Computed values

When the Ge(OH)3-OGe(OH)3 cluster model of GeO2 at the first transition state of germanium–oxygen bond scission by HF2⁻ in water (no further explicit waters, etchant at 1 mol/L, associative path; at this point: Ge-F forms) is calculated with ωB97M-V/SMD//B3LYP-D4, the Ge-O Wiberg bond order (bond to the leaving group) is 0.71, the IAO partial charge of the central Ge is 1.75 e, the leaving O atom charge (IAO) is -0.94 e and the Wiberg bond index (WBI) for the incipient Ge–F bond is 0.20.
When the first intermediate in the aqueous cleavage of the Ge-O bond of Ge(OH)2F-OSiH3 (a cluster model of SiGe's oxide) by OH⁻ (3 further explicit waters, etchant at 1 mol/L, associative path; at this point: adduct) is calculated with ωB97M-V/SMD//B3LYP-D4, the Ge-O Wiberg bond order (bond to the leaving group) is 0.67, the IAO partial charge of the central Ge is 1.71 e and the leaving O atom charge (IAO) is -0.99 e.
When the first transition state in the aqueous cleavage of the Ge-O bond of Ge(GeH3)2(OH)-OGeH3 (a cluster model of germanium's native oxide) by H3PO4 (3 further explicit waters, etchant at 1 mol/L, associative path; at this point: Ge-O forms and H transfer) is calculated with ωB97M-V/SMD//B3LYP-D4, the Ge-O Wiberg bond order (bond to the leaving group) is 0.71, the IAO partial charge of the central Ge is 0.85 e, the leaving O atom charge (IAO) is -0.87 e and the Wiberg bond index (WBI) for the incipient Ge–O bond is 0.16.